Simulation summary

formula & system & method & remark & average distance from Ta to its bonded neighbors [Å] & shortest nearest-neighbour bond length at Ta sites [Å] & Ta effective coordination number & maximum displacement d_max of Ta from its ideal site [Å] & maximum displacement d_max of O from its ideal site [Å] \\
\hline
RP-phase Sr4Ti3O10 co-doped with 1 K at the Sr site and 1 Ta at the Ti site per 2 f.u. & energetically preferred among sampled configurations, mechanically free, C2 structure & r2SCAN+rVV10 & not checked against measurements & 1.976 & 1.939 & 6 & 0.03 & 0.34 \\